First-principles data

According to HSE06 hybrid DFT, the rhombohedral KNbO$_3$(11$\bar{2}$0) surface (R$\bar{3}$, No. 148) (d$_{slab}$ = 10.9 Å) has an E$_{vac}$ − E$_{VBM}$ of 7.61 eV.

At the HSE06 hybrid DFT level, Pb substituting for Nb (next to 3 C and 3 N) in Nb2MoCN2 (P3m1) (1 in 8) shows a substitution energy E$_{sub}$ of 7.17 eV.

At the HSE06 hybrid DFT level, the (110) surface of CaScSe2 (P4/mmm) (14.0 Å film) (remark: doubtful: it includes the strain energy of another functional's geometry) shows a surface formation energy of 0.35 J m-2.

According to HISS, the hexagonal PtAs(10$\bar{1}$0) surface (P6$_3$/mmc, No. 194) (d$_{slab}$ = 13.4 Å) has a calculated band-gap energy of 0.00 eV.

At the sX-LDA level, the orthorhombic MgCd$_2$O$_3$(1 0 0) surface (Cmc2$_1$, No. 36) (d$_{slab}$ = 15.8 Å) shows an E$_{vac}$ − E$_{VBM}$ of 6.71 eV.

At the HSE06 hybrid DFT level, substitutional P on the Mg site (P$_{\mathrm{Mg}}$) in cubic Mg$_2$Ge (site fraction 1/16) (remark: doubtful: it includes the strain energy of another functional's geometry) shows a substitution energy E$_{sub}$ of 2.48 eV.

According to r2SCAN meta-GGA, neutral vanadium on the Cr site in tetragonal TiV$_2$Cr (P4/mmm, No. 123) (32 atoms per supercell) has an average DOS within approximately ±0.4 eV of the Fermi level of 1.346 states/eV per atom.

At the r2SCAN meta-GGA level, substitutional Cd on the Zn site (Cd$_{\mathrm{Zn}}$) in cubic In$_2$MnZnF$_6$ (Fm$\bar{3}$m, No. 225) (site fraction 1/4) shows a length of lattice vector a of 8.443 Å, an average bond length at the dopant site (6 nearest neighbors) of 2.222 Å and a relative change in mean atomic volume of 3.517 %.

At the PET-OMat-S (machine-learned potential) level, tetragonal Ru$_2$CuAl$_3$ (P4/mmm, No. 123) shows a volume per atom of 13.5 Å³ per atom.

According to HSE06 hybrid DFT, substitutional Si on the P site (Si$_{\mathrm{P}}$) in orthorhombic CaAg$_4$P$_2$ (Cmmm, No. 65) (x_Si = 25%) has an average DOS within approximately ±0.4 eV of the Fermi level of 0.197 states/eV per atom.

At the HSE06 hybrid DFT level, the trigonal HfZrSbAs(11$\bar{2}$0) surface (P$\bar{3}$m1, No. 164) (d$_{slab}$ = 7.7 Å) shows a calculated band-gap energy of 0.00 eV.

According to r2SCAN meta-GGA, substitutional Ti on the Mg site (Ti$_{\mathrm{Mg}}$) in cubic MgO$_2$ (site fraction 1/16) has a substitution energy E$_{sub}$ of 0.50 eV.

At the GGA-PBEsol level, monoclinic Ti$_5$Sn$_2$ (C2/m, No. 12) shows an average DOS within approximately ±0.4 eV of the Fermi level of 1.153 states/eV per atom.

According to HSE06 hybrid DFT, Ca2ScAgTe4 (P2/m) has a length of lattice vector a of 7.502 Å, a lattice parameter b of 4.367 Å, a c of 7.631 Å, a density of 5.237 g/cc, an average distance from each atom to its closest neighbor of 3.020 Å and an angle β between the conventional lattice vectors a and c of 109.5 deg.

According to DFT-LDA, a neutral Os-on-Li antisite (6-fold site) in Li4OsH6 (R-3c) (44-atom cell, from the pure elements) (remark: doubtful: it includes the strain energy of another functional's geometry) has an E$_f$ of 4.45 eV.

According to HSE06 hybrid DFT, monoclinic Ag$_2$In$_2$STe$_3$ (C2, No. 5) has a calculated band-gap energy of 1.07 eV.